Computed values

| compound | symmetry | theory | volume per atom [A^3/atom] |
|---|---|---|---|
| BaMn$_{2}$Sb$_{2}$ | #139 | LDA | 23.9 |